DFT results

Crystal; Space group; System; measured; Functional; Result
Al4P2AsSb; Cm; (010) surface, 4.1 Å film; -; r2SCAN+rVV10; ionization potential 5.93 eV
brookite TiO2; Pbca, No. 61; (010) facet, 13.9 Å thick film; TiO2 (brookite, Pbca): mean surface energy 1 J/m² (calorimetry); Buckingham (force field); surface energy 2.18 J/m^2